Simulation summary

[hybrid DFT (HSE06)] rutile SnO2 (space group P42/mnm), Fe on Sn's site, charge -1, spin 5/2, about D2h symmetry, nucleus: Sn with 6 O at 2.04 to 2.09 Å, 3.16 Å from the atom with the most spin, mean of 2 alike (remark: the isotropic part lacks core polarization): principal ¹¹⁹Sn hyperfine coupling constant of smallest magnitude = -9.05 MHz, ¹¹⁹Sn HFC tensor principal value (second largest in magnitude) = -10.8 MHz, tin-119 hyperfine tensor eigenvalue with the largest absolute value = -13.0 MHz